Calculated properties

r²SCAN predicts that Zr4RuRh3 [P4/mmm] has a mean Bader basin volume V_Bader of Zr of 13.4 Å³, a mean Bader basin volume V_Bader of Ru of 21.8 Å³ and a mean Bader basin volume V_Bader of Rh of 21.6 Å³. r²SCAN predicts that Fe5Pt [Cmmm, no. 65] has a mean Bader basin volume V_Bader of Fe of 11.3 Å³ and a mean Bader basin volume V_Bader of Pt of 18.9 Å³. r²SCAN predicts that Ti8Ir7Al15 [Imm2] has a mean Bader basin volume V_Bader of Ti of 10.9 Å³, a mean Bader basin volume V_Bader of Ir of 34.8 Å³ and a mean Bader basin volume V_Bader of Al of 8.0 Å³. r²SCAN predicts that ScMnCu4Zn2 [P4/mmm, no. 123] has a mean Bader basin volume V_Bader of Sc of 10.3 Å³, a mean Bader basin volume V_Bader of Mn of 11.7 Å³, a mean Bader basin volume V_Bader of Cu of 14.8 Å³ and a mean Bader basin volume V_Bader of Zn of 13.9 Å³. r2SCAN+rVV10 predicts that HfSe2IBr [P-1] has a mean Bader basin volume V_Bader of Hf of 13.1 Å³, a mean Bader basin volume V_Bader of Se of 29.6 Å³, a mean Bader basin volume V_Bader of I of 42.6 Å³ and a mean Bader basin volume V_Bader of Br of 32.6 Å³. r²SCAN gives Mn2IrS4 [P4122, no. 91] a mean Bader basin volume V_Bader of Mn of 12.1 Å³, a mean Bader basin volume V_Bader of Ir of 15.6 Å³ and a mean Bader basin volume V_Bader of S of 22.2 Å³. r2SCAN+U+rVV10 gives Fe2PtI8 [C2/m, no. 12] a mean Bader basin volume V_Bader of Fe of 14.3 Å³, a mean Bader basin volume V_Bader of Pt of 23.2 Å³ and a mean Bader basin volume V_Bader of I of 46.5 Å³. r2SCAN+rVV10 gives C17H11Br2NO2 [P-1, no. 2] a mean Bader basin volume V_Bader of C of 10.0 Å³, a mean Bader basin volume V_Bader of H of 6.1 Å³, a mean Bader basin volume V_Bader of O of 17.8 Å³, a mean Bader basin volume V_Bader of N of 11.5 Å³ and a mean Bader basin volume V_Bader of Br of 33.4 Å³.